Computed values

HSEsol gives Ru4GeSi3 (R3) (+4.5% biaxial strain in the (11-20) plane) (remark: doubtful: the k-points may have missed a band edge, or a crossing of bands) a computed smallest valence-to-conduction band gap at the same k-point of 0.338 eV. MACE-MPA-0+D3(BJ) (machine-learned potential) predicts that Ti$_2$ZrS$_6$ (P$\bar{3}$m1, no. 164) (remark: without LO-TO splitting) has a highest phonon wavenumber at q = 0 (without LO–TO splitting) of 354 cm^-1. r2SCAN predicts that Ba$_2$FeNbO$_6$ (P4/mmm, no. 123) (+3.6% uniaxial strain along [001], other dimensions held) (remark: not the ground state) has an avg. NN distance r$_{NN}$ of 2.165 Å, a shortest center-to-vertex distance in the Nb coordination polyhedron of 1.980 Å and a largest Nb–ligand distance in the first coordination shell of 2.017 Å. LDA predicts that a freestanding sheet of GeBiSbTe4 (remark: doubtful) has a conduction band minimum below the vacuum level of 4.33 eV. PBEsol predicts that Ag$_2$GaAlO$_4$ (C2/m, no. 12) has an avg. NN distance at the Ag site (6 neighbors) of 2.592 Å. rigid-ion Morse (force field) gives MgZnO$_2$ (P3m1, no. 156) (+1.6% uniaxial strain along [0001], other dimensions held) a strain energy per atom of 1.422 meV per atom and a σ (uniaxial, tension positive) of 2.397 GPa. PBE predicts that MnSe (R$\bar{3}$m, no. 166) (-1% biaxial strain in the (0001) plane) has a strain along the (0001) plane normal of 0.913 %. PBEsol predicts that HfCo$_4$Al$_8$ (I4/mmm, no. 139) (+4.5% biaxial strain in the (110) plane) has a V/N of 14.3 Å³/atom. LDA gives Li2CuAs (Fm-3m) a V/N of 12.4 Å³/atom. LDA predicts that Ti$_3$Si$_5$C$_8$ (P$\bar{4}$, no. 81) has a ΔH$_f$ of -0.07 eV per atom. WC predicts that Al$_3$GaS$_6$ (R3, no. 146) (+2.25% uniaxial strain along [0001], other dimensions held) has a strain energy per atom of 4.656 meV per atom and a σ (uniaxial, tension positive) of 3.697 GPa. PBEsol gives AgCu$_3$Ni$_2$Sn$_2$ (Pmm2, no. 25) a ΔH$_f$ of -0.02 eV per atom.